Computed values

When C20H18 (space group C2) is calculated with r²SCAN+D4, the formation energy is -0.05 eV per atom.
When In6AuAg2Ni3Pd3 (space group R3) is calculated with LDA (remark: doubtful: it includes the strain energy of another functional's geometry), the formation energy is -0.25 eV per atom.